Calculated properties

beryllium selenide BeSe$_2$ (space group No. 12), external pressure of 2 GPa
functional: GFN1-xTB (tight binding)
remark: doubtful
relative enthalpy ΔH vs. the Pnnm polymorph: 8.810 meV/atom